amorphous Al56Lu33Si11 oxynitride with 50% N; r2SCAN+rVV10 (remark: a learned potential made the glass); average Al Born effective charge Z*: 2.64 e; average Lu Born effective charge Z*: 3.50 e; average N Born effective charge Z*: -2.53 e; average O Born effective charge Z*: -2.22 e; average Si Born effective charge Z*: 2.99 e
melt-quenched amorphous Zn-Ga-Al-Zr-O (cation ratio Zn:Ga:Al:Zr = 52:24:17:7); r2SCAN+rVV10 (remark: a learned potential made the glass); average Al Born effective charge Z*: 2.78 e; average Ga Born effective charge Z*: 2.86 e; average O Born effective charge Z*: -2.02 e; average Zn Born effective charge Z*: 2.09 e; average Zr Born effective charge Z*: 4.71 e
melt-quenched amorphous arsenic-tellurium (49 at.% As and 51 at.% Te); r2SCAN+rVV10 (remark: a learned potential made the glass); average As Born effective charge Z*: 0.69 e; average Te Born effective charge Z*: -0.66 e
melt-quenched amorphous Al/P-doped SiO2 (10 cation % Al and 8 cation % P); r2SCAN+rVV10 (remark: a learned potential made the glass); average Al Born effective charge Z*: 2.66 e; average O Born effective charge Z*: -1.60 e; average P Born effective charge Z*: 3.47 e; average Si Born effective charge Z*: 3.23 e